Computed values

According to DFT (r2SCAN), the neutral beryllium self-interstitial (Be_i) in CdBeSe2 (P-4m2) (32-atom supercell) has a maximum host-atom displacement of 2.610 Å.
At the DFT-PBEsol level, the neutral platinum self-interstitial (Pt_i) in Zn4Pt4Sr3 (I-42m) (33-atom supercell) shows a maximum host-atom displacement of 1.283 Å.
According to DFT (r2SCAN), the neutral antimony self-interstitial (Sb_i) in Sc10Sb3As3 (P-62m) (32-atom supercell) has a maximum host-atom displacement of 3.334 Å.
According to DFT (r2SCAN), the neutral carbon interstitial (C_i) in Sc3Y3MgSe8 (R-3m) (30-atom supercell) has a maximum host-atom displacement of 1.351 Å.
According to DFT (r2SCAN), a neutral Cu interstitial in CuSbF6 (Fm-3m) (32-atom cell) has a maximum host-atom displacement of 0.135 Å.
At the DFT (r2SCAN) level, a neutral Ar interstitial in TaSe4 (C2/c) (30-atom cell) shows a maximum host-atom displacement of 0.142 Å.
At the DFT (r2SCAN) level, a neutral H interstitial in Mg3Pb4Se7 (C2/m) (42-atom cell) shows a maximum host-atom displacement of 0.504 Å.
According to DFT (r2SCAN), a neutral Rb interstitial in Rb3PtH5 (P4/mbm) (36-atom cell) has a maximum host-atom displacement of 1.502 Å.
At the DFT (r2SCAN) level, a neutral vacant oxygen site (Va_O) (next to 1 Mo) in AlMoSr4O8 (Cmmm) (28-atom supercell) shows a maximum host-atom displacement of 0.091 Å.
According to DFT-PBEsol, a neutral H interstitial in CaTl2Br4 (P-1) (35-atom cell) has a maximum host-atom displacement of 0.872 Å.
At the DFT-PBEsol level, the neutral fluorine self-interstitial (F_i) in ZnPdF4 (I-4) (24-atom supercell) shows a maximum host-atom displacement of 0.100 Å.
At the DFT (r2SCAN) level, the neutral vanadium self-interstitial in VPbAsO6 (P312) (27-atom supercell) shows a maximum host-atom displacement of 0.328 Å.
According to DFT (r2SCAN), a neutral H interstitial in SrAlSi2 (P-3m1) (32-atom cell) has a maximum host-atom displacement of 0.197 Å.
According to DFT (r2SCAN), the neutral nitrogen interstitial (N_i) in In5MgSe8 (I-4m2) (28-atom supercell) has a maximum host-atom displacement of 1.606 Å.
At the DFT (r2SCAN) level, the neutral calcium self-interstitial (Ca_i) in BiIn2Ca (P4/mmm) (32-atom supercell) shows a maximum host-atom displacement of 0.625 Å.
At the DFT (r2SCAN) level, the neutral oxygen self-interstitial (O_i) in In4ZnCdO8 (C2/m) (28-atom supercell) shows a maximum host-atom displacement of 0.713 Å.
At the DFT (r2SCAN) level, a neutral C interstitial in CsRbPtC2 (P3m1) (30-atom cell) shows a maximum host-atom displacement of 1.199 Å.
At the DFT-PBEsol level, the neutral carbon interstitial (C_i) in NiCrSrP2 (I-4m2) (25-atom supercell) shows a maximum host-atom displacement of 0.030 Å.
According to DFT (r2SCAN), a neutral iridium-on-manganese antisite (Ir_Mn) in IrMn3Nb2 (P63/mmc) (36-atom supercell) has a maximum host-atom displacement of 0.147 Å.
At the DFT (r2SCAN) level, the neutral carbon interstitial (C_i) in In3Hf10Sb3 (P-62m) (32-atom supercell) shows a maximum host-atom displacement of 0.141 Å.
According to DFT (r2SCAN), the neutral tin self-interstitial (Sn_i) in SnSi5 (Cmc21) (36-atom supercell) has a maximum host-atom displacement of 0.102 Å.
According to DFT (r2SCAN), the neutral hafnium self-interstitial (Hf_i) in HfLaBa2O6 (C2/m) (30-atom supercell) has a maximum host-atom displacement of 1.113 Å.
According to DFT (r2SCAN), the neutral nitrogen interstitial (N_i) in Pt2GeSi (P21/m) (32-atom supercell) has a maximum host-atom displacement of 0.486 Å.
At the DFT (r2SCAN) level, a neutral Sc interstitial in BaScCuTe3 (Cmcm) (36-atom cell) shows a maximum host-atom displacement of 0.319 Å.